Calculated properties

At the DFT (r2SCAN) level, Cd diffusing by the vacancy mechanism in Ta (space group Im$\bar{3}$m, No. 229) (on Ta's site, paired with a vacancy of Ta) shows a Bader charge on Cd in the most stable configuration of -0.85 e, a magnetic moment of the cadmium atom in the minimum-energy configuration of 0 μB, a relaxation volume in the lowest-energy state of -5.8 Å^3 and a nearest cadmium-tantalum separation in the lowest-energy state of 2.93 Å.
According to DFT (r2SCAN), the Cd$_{\mathrm{Ni}}$ defect in NiAl (space group Pm$\bar{3}$m, No. 221) has a QTAIM atomic charge q(Cd) of -1.11 e, a local magnetic moment on Cd of 0 μB, a minimum Cd-Al distance of 2.62 Å and a minimum Cd-Ni distance of 2.86 Å.
According to r2SCAN+rVV10, one Cd atom on free-standing monolayer 1T-HfSe2 with one Se vacancy in the upper face (where it lands from below) has a Bader effective charge of Cd, positive for electron loss of 0.06 e, an atomic moment of cadmium by Hirshfeld analysis of 0.00 μB, a spin moment of the whole cell (N↑ − N↓) of 0.0 μB and a minimum Cd–Se distance of 3.61 Å.
At the DFT (r2SCAN) level, Cd diffusing by the vacancy mechanism in ZrN (space group Fm$\bar{3}$m, No. 225) (on N's site, paired with a vacancy of N) shows a net Bader charge of the Cd atom in the transition state of -1.45 e, a transition-state cadmium magnetic moment of 0 μB, a saddle-point relaxation volume of 27.7 Å^3, a shortest Cd-Zr interatomic distance at the saddle point of 2.50 Å and a shortest Cd-N interatomic distance at the saddle point of 3.19 Å.
At the r2SCAN+rVV10 level, Cd adatom on a free-standing 1H-WS$_2$ monolayer with a nearest-neighbour S divacancy in the top layer (where it lands from below) shows a Bader effective charge of Cd, positive for electron loss of 0.09 e, an atomic moment of cadmium by Hirshfeld analysis of 0.00 μB, a spin moment of the whole cell (N↑ − N↓) of 0.0 μB and a minimum Cd–S distance of 3.39 Å.
At the DFT (r2SCAN) level, the (Cl$_{\mathrm{Te}}$ + H$_{\mathrm{i}}$) complex in sphalerite-type CdTe (charge 0) shows a q$_{Bader}$(Cd) for one atom 2.2 Å from the defect center of 0.71 e, a q$_{Bader}$(Cd) for one atom 2.4 Å from the defect center of 0.68 e, an average Bader charge of 2 Cd atoms 3.4 Å from the defect center of 0.70 e, an average Bader charge of 2 Te atoms 4.3 Å from the defect center of -0.60 e, an average Bader charge of 3 Te atoms 4.4 Å from the defect center of -0.60 e and an average Bader charge of 2 Te atoms 4.6 Å from the defect center of -0.60 e.
According to DFT (r2SCAN), cleavage along a (100) plane doped with Cd at Mo sites in Mo (space group Im$\bar{3}$m, No. 229) (2.52 Cd per nm² or 1 per 4 primitive cells of the plane, neutral cell, cut between atomic planes 1.58 Å apart, with Cd on the relaxed surface after cleaving) (remark: r2SCAN probably overstates the clean faces' magnetism) has a QTAIM atomic charge q(Cd) of -0.16 e, a minimum Cd-Mo distance of 2.94 Å and a height h_Cd above the highest host surface atom of 0.55 Å.
According to DFT (r2SCAN), Cd$_{\mathrm{i}}$ diffusion in W$_2$N (space group I4$_1$/amd, No. 141) has a net Bader charge of the Cd atom in the transition state of 0.08 e, a transition-state cadmium magnetic moment of 0 μB, a saddle-point relaxation volume of 29.3 Å^3, a shortest Cd-W interatomic distance at the saddle point of 2.37 Å and a shortest Cd-N interatomic distance at the saddle point of 2.38 Å.
At the DFT (r2SCAN) level, the (Cd$_{\mathrm{Ga}}$ + Ga$_{\mathrm{i}}$) complex in wurtzite GaN (space group P6$_3$mc, No. 186) (charge +2, atom: Cd with 5 N at 2.05 to 2.43 Å and 5 Ga at 2.40 to 2.62 Å, part of the defect) shows a Cd Bader charge q (ground state) of 0.95 e.